First-principles data

Q: What does LAK on r2SCAN geometries give for an H atom (of a hydroxyl; nearest O at 0.973 and 1.97 Å; its O has Zn at 1.88 Å (which has 4 O), Zn at 1.90 Å (3 O)) at interstitial H (charge -1; as a hydroxyl; nearest metals Zn at 2.4 Å, Zn at 2.4 Å, Ga at 2.5 Å, Zn at 2.9 Å and Zn at 3.1 Å) in a-GaZnO (Ga:Zn = 1:2) (remark: such values missed their lab check, which had only other elements; a learned potential made the glass; metals trap two of the electrons, and in HSE06 such forms are almost never as stable as charge +1; includes a lasting rearrangement of the glass)?
A: The C_Q(²H) is 0.266 MHz and the electric field gradient asymmetry parameter is 0.05.

Task: estimate the DFT (r2SCAN) result for an H atom (of a hydroxyl; nearest O at 0.994 and 1.62 Å; its O has Zn at 1.92 Å (which has 4 O), Zn at 1.93 Å (3 O)) at interstitial H (charge -1; as a hydroxyl; nearest metals Zn at 2.5 Å, Zn at 2.5 Å, Zn at 2.5 Å, Zn at 2.6 Å and Zn at 3.1 Å) in amorphous In-Zn oxide (In:Zn = 1:5) (remark: such values missed their lab check, which had only other elements; a learned potential made the glass; it may ionize in a larger cell; metals trap two of the electrons, and in HSE06 such forms are almost never as stable as charge +1).
Answer: C_Q(²H) 0.202 MHz and electric field gradient asymmetry parameter 0.09

Task: estimate the LAK on r2SCAN geometries result for an H atom (neighbours Ga at 1.67 Å (which has 4 O), In at 2.22 Å (4 O); nearest O at 2.52 and 2.56 Å) at an O vacancy holding two H (charge +2; as one H on metal and a hydroxyl; the missing O was bonded to 2 In and 2 Ga; nearest metals Ga at 2.0 Å, In at 2.3 Å, Ga at 2.3 Å, In at 3.0 Å and In at 3.3 Å) in a-InGaO (In:Ga = 1:1) (remark: such values missed their lab check, which had only other elements; a learned potential made the glass).
Answer: C_Q(²H) 0.064 MHz and electric field gradient asymmetry parameter 0.10

Q: What does HSE06 on r2SCAN geometries give for an H atom (neighbours In at 1.84 Å (which has 5 O); nearest O at 2.74 and 2.79 Å; H at 2.05 Å) at an O vacancy holding two H (charge +2; as one H on metal and a hydroxyl; the missing O was bonded to 4 In; nearest metals In at 2.1 Å, In at 2.5 Å, In at 2.6 Å, In at 3.1 Å and In at 3.7 Å) in amorphous InGaZnO_x (In/Ga/Zn molar ratio 3/1/1) (remark: such values missed their lab check, which had only other elements; a learned potential made the glass)?
A: The C_Q(²H) is 0.038 MHz and the electric field gradient asymmetry parameter is 0.21.

Q: What does LAK on r2SCAN geometries give for an H atom (of a hydroxyl; nearest O at 0.999 and 1.68 Å; its O has Ga at 1.93 Å (which has 5 O), Zn at 1.99 Å (3 O), In at 2.45 Å (5 O)) at interstitial H (charge -1; as a hydroxyl; nearest metals Ga at 2.4 Å, Zn at 2.5 Å, Ga at 2.8 Å, In at 2.8 Å and Zn at 3.0 Å) in amorphous InGaZnO_x (In/Ga/Zn molar ratio 1/4/1) (remark: such values missed their lab check, which had only other elements; a learned potential made the glass; metals trap two of the electrons, and in HSE06 such forms are almost never as stable as charge +1)?
A: The C_Q(²H) is 0.195 MHz and the electric field gradient asymmetry parameter is 0.07.

Task: estimate the HSE06 on r2SCAN geometries result for an H atom (of a hydroxyl; nearest O at 0.982 and 1.95 Å; its O has In at 2.11 Å (which has 5 O), Ga at 2.15 Å (5 O), In at 2.33 Å (6 O)) at interstitial H (charge -1; as a hydroxyl; nearest metals Ga at 2.4 Å, Ga at 2.5 Å, In at 2.6 Å, In at 2.9 Å and Ga at 3.3 Å) in amorphous InGaZnO_x (In/Ga/Zn molar ratio 3/2/1) (remark: such values missed their lab check, which had only other elements; a learned potential made the glass; metals trap two of the electrons, and in HSE06 such forms are almost never as stable as charge +1).
Answer: C_Q(²H) 0.243 MHz and electric field gradient asymmetry parameter 0.03

Task: estimate the HSE06 on r2SCAN geometries result for an H atom (neighbours Ga at 1.80 Å (which has 4 O), In at 2.09 Å (5 O), In at 2.38 Å (5 O); nearest O at 2.51 and 2.54 Å) at interstitial H (charge -1; as H on metal; nearest metals Ga at 1.8 Å, In at 2.1 Å, In at 2.4 Å, In at 3.3 Å and Ga at 3.5 Å) in a-InGaO (In:Ga = 1:2) (remark: such values missed their lab check, which had only other elements; a learned potential made the glass; usually not the lowest form at this charge; includes a lasting rearrangement of the glass).
Answer: C_Q(²H) 0.045 MHz and electric field gradient asymmetry parameter 0.35

Q: What does DFT (r2SCAN) give for an H atom (of a hydroxyl; nearest O at 0.986 and 1.74 Å; its O has Ga at 2.00 Å (which has 3 O), Zn at 2.07 Å (5 O), Zn at 2.23 Å (4 O)) at interstitial H (charge -1; as a hydroxyl; nearest metals Zn at 2.4 Å, Ga at 2.4 Å, Ga at 2.4 Å, Zn at 2.5 Å and Ga at 2.6 Å) in a-GaZnO (Ga:Zn = 2:1) (remark: such values missed their lab check, which had only other elements; a learned potential made the glass; metals trap two of the electrons; includes a lasting rearrangement of the glass)?
A: The C_Q(²H) is 0.225 MHz and the electric field gradient asymmetry parameter is 0.09.

Task: estimate the HSE06 on r2SCAN geometries result for an H atom (neighbours Ga at 1.67 Å (which has 4 O), In at 1.88 Å (4 O); nearest O at 2.36 and 2.43 Å) at interstitial H (charge -1; as H on metal; nearest metals Ga at 1.7 Å, In at 1.9 Å, Ga at 2.8 Å, Ga at 3.0 Å and Ga at 3.0 Å) in amorphous In-Ga-Zn oxide (In:Ga:Zn = 2:3:1) (remark: such values missed their lab check, which had only other elements; a learned potential made the glass; usually not the lowest form at this charge).
Answer: C_Q(²H) 0.072 MHz and electric field gradient asymmetry parameter 0.32

Task: estimate the DFT (r2SCAN) result for an H atom (of a hydroxyl; nearest O at 0.997 and 1.61 Å; its O has Ga at 2.02 Å (which has 3 O), Zn at 2.03 Å (5 O), Ga at 2.12 Å (5 O)) at interstitial H (charge -1; as a hydroxyl; nearest metals Ga at 2.5 Å, Zn at 2.5 Å, Zn at 2.6 Å, Ga at 2.7 Å and In at 2.9 Å) in amorphous InGaZnO_x (In/Ga/Zn molar ratio 1/3/2) (remark: such values missed their lab check, which had only other elements; a learned potential made the glass; metals trap two of the electrons, and in HSE06 such forms are almost never as stable as charge +1; includes a lasting rearrangement of the glass).
Answer: C_Q(²H) 0.195 MHz and electric field gradient asymmetry parameter 0.02

Q: What does LAK on r2SCAN geometries give for an H atom (neighbours Ga at 1.75 Å (which has 5 O), Ga at 1.79 Å (3 O); nearest O at 2.43 and 2.50 Å) at an O vacancy holding one H (charge -1; as H on metal; the missing O was bonded to 2 In and 1 Ga; nearest metals Ga at 1.5 Å, In at 2.0 Å, In at 2.6 Å, In at 3.2 Å and Ga at 3.2 Å) in amorphous In-Ga oxide (In:Ga = 2:1) (remark: such values missed their lab check, which had only other elements; a learned potential made the glass; it may ionize in a larger cell; metals trap two of the electrons, and in HSE06 such forms are almost never as stable as charge +1)?
A: The C_Q(²H) is 0.066 MHz and the electric field gradient asymmetry parameter is 0.18.

Q: What does HSE06 on r2SCAN geometries give for an H atom (of a hydroxyl; nearest O at 0.974 and 2.15 Å; its O has Zn at 2.05 Å (which has 4 O), In at 2.23 Å (6 O), In at 2.27 Å (4 O)) at interstitial H (charge -1; as a hydroxyl; nearest metals In at 2.6 Å, Zn at 2.7 Å, In at 2.7 Å, Zn at 2.9 Å and Zn at 2.9 Å) in amorphous In-Zn oxide (In:Zn = 1:3) (remark: such values missed their lab check, which had only other elements; a learned potential made the glass; it may ionize in a larger cell; metals trap two of the electrons, and in HSE06 such forms are almost never as stable as charge +1; includes a lasting rearrangement of the glass)?
A: The C_Q(²H) is 0.276 MHz and the electric field gradient asymmetry parameter is 0.02.

Task: estimate the HSE06 on r2SCAN geometries result for an H atom (of a hydroxyl; nearest O at 0.992 and 1.70 Å; its O has Ga at 1.96 Å (which has 5 O), Ga at 2.05 Å (6 O), Ga at 2.14 Å (5 O)) at interstitial H (charge +1; as a hydroxyl; nearest metals Ga at 2.4 Å, Ga at 2.4 Å, Ga at 2.5 Å, Ga at 2.5 Å and Ga at 2.6 Å) in non-crystalline Ga₂O₃ (remark: such values missed their lab check, which had only other elements; a learned potential made the glass).
Answer: C_Q(²H) 0.208 MHz and electric field gradient asymmetry parameter 0.03

Task: estimate the LAK on r2SCAN geometries result for an H atom (neighbours Ga at 1.62 Å (which has 4 O); nearest O at 2.49 and 2.56 Å) at an O vacancy holding two H (charge 0; as two H on metals; the missing O was bonded to 3 Ga; nearest metals Ga at 1.7 Å, Ga at 1.9 Å, Ga at 2.0 Å, Ga at 3.2 Å and Zn at 3.2 Å) in a-GaZnO (Ga:Zn = 5:1) (remark: such values missed their lab check, which had only other elements; a learned potential made the glass; includes a lasting rearrangement of the glass).
Answer: C_Q(²H) 0.061 MHz and electric field gradient asymmetry parameter 0.25

Q: What does HSE06 on r2SCAN geometries give for an H atom (neighbours In at 1.80 Å (which has 5 O), In at 2.00 Å (5 O); nearest O at 2.44 and 2.53 Å) at an O vacancy holding two H (charge 0; as two H on metals; the missing O was bonded to 3 In; nearest metals In at 2.0 Å, In at 2.3 Å, In at 2.5 Å, Zn at 2.9 Å and In at 3.4 Å) in amorphous In-Zn oxide (In:Zn = 5:1) (remark: such values missed their lab check, which had only other elements; a learned potential made the glass)?
A: The C_Q(²H) is 0.073 MHz and the electric field gradient asymmetry parameter is 0.09.

Task: estimate the HSE06 on r2SCAN geometries result for an H atom (of a hydroxyl; nearest O at 0.991 and 1.85 Å; its O has In at 2.12 Å (which has 5 O), In at 2.14 Å (5 O), In at 2.63 Å (6 O)) at interstitial H (charge +1; as a hydroxyl; nearest metals Ga at 2.6 Å, In at 2.7 Å, In at 2.8 Å, In at 2.9 Å and Zn at 3.3 Å) in amorphous In-Ga-Zn oxide (In:Ga:Zn = 5:1:6) (remark: such values missed their lab check, which had only other elements; a learned potential made the glass).
Answer: C_Q(²H) 0.221 MHz and electric field gradient asymmetry parameter 0.04

Q: What does DFT (r2SCAN) give for an H atom (of a hydroxyl; nearest O at 0.981 and 1.82 Å; its O has Zn at 2.02 Å (which has 5 O), In at 2.17 Å (6 O), Zn at 2.18 Å (5 O)) at interstitial H (charge +1; as a hydroxyl; nearest metals Zn at 2.4 Å, Ga at 2.4 Å, In at 2.4 Å, Zn at 2.6 Å and In at 2.7 Å) in amorphous InGaZnO_x (In/Ga/Zn molar ratio 2/1/3) (remark: such values missed their lab check, which had only other elements; a learned potential made the glass; includes a lasting rearrangement of the glass)?
A: The C_Q(²H) is 0.242 MHz and the electric field gradient asymmetry parameter is 0.08.

Task: estimate the DFT (r2SCAN) result for an H atom (neighbours Zn at 1.63 Å (which has 4 O), Zn at 1.71 Å (3 O); nearest O at 2.51 and 2.55 Å) at interstitial H (charge -1; as H on metal; nearest metals Zn at 1.6 Å, Zn at 1.7 Å, In at 2.8 Å, Zn at 2.8 Å and Zn at 3.3 Å) in amorphous In-Zn oxide (In:Zn = 1:2) (remark: such values missed their lab check, which had only other elements; a learned potential made the glass; usually not the lowest form at this charge).
Answer: C_Q(²H) 0.044 MHz and electric field gradient asymmetry parameter 0.81

Task: estimate the HSE06 on r2SCAN geometries result for an H atom (neighbours Zn at 1.80 Å (which has 4 O), In at 1.98 Å (5 O), Zn at 2.07 Å (4 O), Zn at 2.17 Å (3 O); nearest O at 2.40 and 2.47 Å) at an O vacancy holding one H (charge -1; as H on metal; the missing O was bonded to 1 Ga and 2 Zn; nearest metals Zn at 1.6 Å, Ga at 1.6 Å, Zn at 2.6 Å, Zn at 2.7 Å and Zn at 3.4 Å) in amorphous InGaZnO_x (In/Ga/Zn molar ratio 2/1/1) (remark: such values missed their lab check, which had only other elements; a learned potential made the glass; it may ionize in a larger cell; metals trap two of the electrons, and in HSE06 such forms are almost never as stable as charge +1).
Answer: C_Q(²H) -0.026 MHz and electric field gradient asymmetry parameter 0.14

Task: estimate the DFT (r2SCAN) result for an H atom (neighbours In at 1.80 Å (which has 5 O), In at 2.25 Å (5 O), In at 2.35 Å (5 O); nearest O at 2.28 and 2.45 Å) at an O vacancy with one H 3.4 Å away (charge -1; as H on metal; the missing O was bonded to 3 In and 1 Ga; the metals nearest to the vacant site are Ga at 1.5 Å, Zn at 1.9 Å, Ga at 2.2 Å, Zn at 3.2 Å and Ga at 3.3 Å) in non-crystalline InGaZnO₄ (remark: such values missed their lab check, which had only other elements; a learned potential made the glass; metals trap two of the electrons, and in HSE06 such forms are almost never as stable as charge +1).
Answer: C_Q(²H) 0.041 MHz and electric field gradient asymmetry parameter 0.13

Task: estimate the LAK on r2SCAN geometries result for an H atom (of a hydroxyl; nearest O at 0.987 and 1.90 Å; its O has Ga at 1.92 Å (which has 4 O), Zn at 2.11 Å (5 O), Zn at 2.19 Å (4 O)) at interstitial H (charge -1; as a hydroxyl; nearest metals Ga at 2.5 Å, Zn at 2.6 Å, Zn at 2.6 Å, Zn at 2.9 Å and Ga at 2.9 Å) in amorphous InGaZnO_x (In/Ga/Zn molar ratio 1/1/4) (remark: such values missed their lab check, which had only other elements; a learned potential made the glass; it may ionize in a larger cell; metals trap two of the electrons, and in HSE06 such forms are almost never as stable as charge +1).
Answer: C_Q(²H) 0.228 MHz and electric field gradient asymmetry parameter 0.04

Q: What does DFT (r2SCAN) give for an H atom (of a hydroxyl; nearest O at 0.987 and 1.90 Å; its O has Zn at 2.07 Å (which has 4 O), Zn at 2.07 Å (4 O), Zn at 2.07 Å (4 O)) at interstitial H (charge +1; as a hydroxyl; nearest metals Zn at 2.3 Å, Zn at 2.3 Å, Zn at 2.6 Å, Zn at 2.9 Å and In at 3.0 Å) in a-InZnO (In:Zn = 1:1) (remark: such values missed their lab check, which had only other elements; a learned potential made the glass)?
A: The C_Q(²H) is 0.230 MHz and the electric field gradient asymmetry parameter is 0.08.

Task: estimate the LAK on r2SCAN geometries result for an H atom (neighbours Zn at 1.67 Å (which has 4 O), In at 2.11 Å (5 O); nearest O at 2.63 and 2.79 Å) at an O vacancy holding one H (charge -1; as H on metal; the missing O was bonded to 2 In, 1 Ga and 1 Zn; nearest metals Ga at 1.8 Å, In at 2.1 Å, In at 2.2 Å, Zn at 2.2 Å and In at 3.5 Å) in amorphous InGaZnO_x (In/Ga/Zn molar ratio 5/1/3) (remark: such values missed their lab check, which had only other elements; a learned potential made the glass; it may ionize in a larger cell; metals trap two of the electrons, and in HSE06 such forms are almost never as stable as charge +1).
Answer: C_Q(²H) 0.064 MHz and electric field gradient asymmetry parameter 0.08

Task: estimate the LAK on r2SCAN geometries result for an H atom (neighbours In at 1.74 Å (which has 4 O), In at 1.96 Å (6 O); nearest O at 2.51 and 2.53 Å) at interstitial H (charge -1; as H on metal; nearest metals In at 1.7 Å, In at 2.0 Å, In at 3.1 Å, In at 3.5 Å and Ga at 3.7 Å) in amorphous InGaZnO_x (In/Ga/Zn molar ratio 10/1/1) (remark: such values missed their lab check, which had only other elements; a learned potential made the glass; usually not the lowest form at this charge).
Answer: C_Q(²H) 0.089 MHz and electric field gradient asymmetry parameter 0.10

Task: estimate the LAK on r2SCAN geometries result for an H atom (neighbours In at 1.89 Å (which has 5 O), In at 2.13 Å (4 O); nearest O at 2.49 and 2.53 Å; H at 1.60 Å) at two interstitial H from a split H2 (charge 0; as one H on metal and a hydroxyl; the metals nearest to either H are In at 1.9 Å, In at 2.1 Å, In at 2.6 Å, In at 2.6 Å and In at 3.1 Å) in non-crystalline In₂O₃ (remark: such values missed their lab check, which had only other elements; a learned potential made the glass; includes a lasting rearrangement of the glass; the sign means little, as η is near 1).
Answer: C_Q(²H) -0.031 MHz and electric field gradient asymmetry parameter 0.93

Task: estimate the HSE06 on r2SCAN geometries result for an H atom (neighbours In at 1.87 Å (which has 5 O), In at 2.04 Å (4 O); nearest O at 2.60 and 2.70 Å; H at 2.28 Å) at an O vacancy holding two H (charge 0; as two H on metals; the missing O was bonded to 4 In; nearest metals In at 2.1 Å, In at 2.2 Å, In at 2.3 Å, In at 2.4 Å and Ga at 3.2 Å) in amorphous InGaZnO_x (In/Ga/Zn molar ratio 4/1/1) (remark: such values missed their lab check, which had only other elements; a learned potential made the glass).
Answer: C_Q(²H) 0.059 MHz and electric field gradient asymmetry parameter 0.07

Task: estimate the HSE06 on r2SCAN geometries result for an H atom (neighbours Zn at 1.62 Å (which has 3 O), Zn at 1.66 Å (3 O); nearest O at 2.46 and 2.78 Å) at an O vacancy holding two H (charge 0; as two H on metals; the missing O was bonded to 2 In and 1 Zn; nearest metals Zn at 2.0 Å, In at 2.1 Å, Zn at 2.9 Å, In at 3.1 Å and Zn at 3.4 Å) in amorphous InGaZnO_x (In/Ga/Zn molar ratio 2/1/2) (remark: such values missed their lab check, which had only other elements; a learned potential made the glass; includes a lasting rearrangement of the glass).
Answer: C_Q(²H) 0.059 MHz and electric field gradient asymmetry parameter 0.78

Q: What does DFT (r2SCAN) give for an H atom (neighbours Ga at 1.63 Å (which has 4 O), In at 1.94 Å (5 O), Zn at 2.20 Å (3 O); nearest O at 2.39 and 2.39 Å) at an O vacancy holding one H (charge -1; as H on metal; the missing O was bonded to 1 In, 1 Ga and 2 Zn; nearest metals Zn at 1.6 Å, Zn at 1.8 Å, Ga at 2.2 Å, In at 2.3 Å and Zn at 2.6 Å) in amorphous In-Ga-Zn oxide (In:Ga:Zn = 1:3:6) (remark: such values missed their lab check, which had only other elements; a learned potential made the glass; it may ionize in a larger cell; metals trap two of the electrons, and in HSE06 such forms are almost never as stable as charge +1)?
A: The C_Q(²H) is 0.057 MHz and the electric field gradient asymmetry parameter is 0.68.

Task: estimate the HSE06 on r2SCAN geometries result for an H atom (neighbours Ga at 1.62 Å (which has 4 O), Zn at 2.05 Å (4 O); nearest O at 2.63 and 2.72 Å) at an O vacancy holding two H (charge 0; as two H on metals; the missing O was bonded to 2 Ga and 1 Zn; nearest metals Ga at 1.7 Å, Zn at 2.6 Å, Ga at 2.6 Å, Ga at 3.1 Å and Ga at 3.1 Å) in amorphous In-Ga-Zn oxide (In:Ga:Zn = 1:2:1) (remark: such values missed their lab check, which had only other elements; a learned potential made the glass; includes a lasting rearrangement of the glass).
Answer: C_Q(²H) 0.058 MHz and electric field gradient asymmetry parameter 0.31

Task: estimate the DFT (r2SCAN) result for an H atom (neighbours Ga at 1.58 Å (which has 4 O), Ga at 1.93 Å (4 O); nearest O at 2.26 and 2.34 Å) at interstitial H (charge -1; as H on metal; nearest metals Ga at 1.6 Å, Ga at 1.9 Å, Ga at 2.6 Å, Ga at 2.9 Å and Ga at 3.0 Å) in a-InGaO (In:Ga = 1:5) (remark: such values missed their lab check, which had only other elements; a learned potential made the glass; usually not the lowest form at this charge).
Answer: C_Q(²H) 0.068 MHz and electric field gradient asymmetry parameter 0.50